DFT results

(100) monoclinic Pt$_2$IrB$_2$ surface in #12, 12.1 Å film
functional: DFT (PBEsol)
surface energy σ: 2.04 J/m2

MoWNb, film with its surfaces parallel to the (110) planes, about 8 Å thick ({10-10} on the underlying hexagonal axes), with Al for the outermost W
functional: optB88-vdW
workfunction: 4.20 eV

(010) monoclinic Sc$_6$SbSe$_5$ surface in #12, 17.4 Å film
functional: PET-OMat-S (machine-learned potential)
surface energy σ: 0.76 J/m2

hexagonal tungsten carbide, Cr incorporated on the W sublattice (Cr$_{W}$), 1 in 18
functional: HSE06 hybrid DFT
average DOS within approximately ±0.4 eV of the Fermi level: 0.107 states/eV per atom

Tl2LiAgIBrCl2 in Pmm2
functional: BEEF-vdW
E$_{form}$: -1.08 eV per atom

InGa3Al2As6 in P1, neutral As vacancy (site 3 of 6), 24-atom cell, from the pure elements
functional: DFT (PBEsol)
E$_f$: 3.11 eV

rhombohedral WB$_2$ (tungsten diboride) in #166
functional: r2SCAN-L
average DOS within approximately ±0.2 eV of the Fermi level: 0.132 states/eV per atom

monoclinic Al$_2$InAs$_3$ in #9, Pb incorporated on the Al sublattice (Pb$_{Al}$) (site 1 of 2), 1 in 12
functional: HSE06 hybrid DFT
remark: doubtful
substitution energy E$_{sub}$: 2.33 eV

rhombohedral ordered Cs$_{0.25}$Li$_{0.75}$Ta$_{0.75}$Nb$_{0.25}$S$_3$ in #148
functional: MACE-MPA-0 (machine-learned potential)
isotropic shear modulus μ (Hill approximation): 32.99 GPa
VRH-averaged elastic modulus E: 83.95 GPa
highest Gamma-point phonon wavenumber of the calculated cell: 395.3 1/cm
Poisson's ratio (Voigt–Reuss–Hill average): 0.272
isotropic aggregate V$_P$: 4.716 km s⁻¹
aggregate shear-wave velocity V$_S$: 2.638 km s⁻¹

rhombohedral ordered MgGa$_{0.5}$In$_{1.5}$O$_4$ in #160
functional: BEEF-vdW
calculated E$_{gap}$: 1.57 eV

rhombohedral Hf$_2$CSe in #160, Sn incorporated on the Hf sublattice (Sn$_{Hf}$) (site 1 of 2), 1 in 14
functional: SevenNet-0 (machine-learned potential)
substitution energy E$_{sub}$: 3.82 eV

monoclinic AgNaRaSiS$_4$ in #5
functional: HSE12s
remark: doubtful: it includes the strain energy of another functional's geometry
energy of mixing ΔE$_{mix}$ (reference states: RaAg$_2$SiS$_4$ and RaNa$_2$SiS$_4$, both in space group I222): -5.788 meV per atom

Mn2Pd12BiSb in I4/mmm
functional: PET-OMat-S (machine-learned potential)
isotropic shear modulus μ (Hill approximation): 46.65 GPa
VRH-averaged elastic modulus E: 125.7 GPa
highest Gamma-point phonon wavenumber of the calculated cell: 202.5 1/cm
energy of mixing ΔE$_{mix}$ (reference states: MnPd$_6$Bi and MnPd$_6$Sb, both in space group P4/mmm): 2.083 meV per atom
Poisson's ratio (Voigt–Reuss–Hill average): 0.348
isotropic aggregate V$_P$: 4.248 km s⁻¹

monoclinic ordered Zr$_{0.5}$Ti$_{0.5}$Au$_3$ in #12
functional: DFT-LDA
average DOS within approximately ±0.4 eV of the Fermi level: 0.634 states/eV per atom

Ni4InSb in Cmcm
functional: vdW-DF-C09
average DOS within approximately ±0.4 eV of the Fermi level: 0.685 states/eV per atom

CsTlIn2I4 in P2/m, monoclinic, V_In^× (site 1 of 2), cell size N_atoms = 32
functional: r2SCAN0
remark: doubtful: the k-mesh, or the interpolation on it, may be too coarse
calculated maximum gap around the Fermi energy: 2.659 eV